First-principles data

| Crystal | System | Functional | Remark | Zn 2p3/2 CLS relative to the substrate component [eV] |
|---|---|---|---|---|
| pristine am-InGaZnO4 surface | surface Zn atom (bonded to H and 3 O; 1.7 Å below the adsorbate-free surface's top heavy atom) beside intact adsorbed SiHMe3, surface coverage 0.86 nm⁻² | PBEsol ΔSCF on r2SCAN+rVV10 geometries | its lab check passed, but had no case like this; one small patch, and a learned potential made the glass; at best metastable, as a reacted form is lower | 0.51 |
| (0001)-oriented wurtzite-phase ZnO, surface-hydroxylated to 5.6 bridging OH groups/nm² | surface Zn atom (bonded to 3 O, and to O of the adsorbate; 1.4 Å below the adsorbate-free surface's top heavy atom; one of 3 alike) beside the adsorbed product of the step OH* + MeSO3H → O3SMe* + H2O, surface coverage 0.92 nm⁻² | HSE06 ΔSCF on r2SCAN+rVV10 geometries | its lab check passed, but had no case like this; the slab has an unscreened polarization field; the slab's own field lowers the top's lines by roughly 0.2 eV against the substrate's; the product may have lower forms | 0.74 |